Simulation summary

Crystal; Symmetry; System; Theory; Density of states within about 0.2 eV of the Fermi energy [states/eV per atom]
trigonal W2CuCoP4; P-3m1; -; rev-vdW-DF2; 0.455
cubic ZrYF6; Fm-3m; under uniaxial strain of +1.5% in the [110] direction, other dimensions fixed; OFR2; 0.992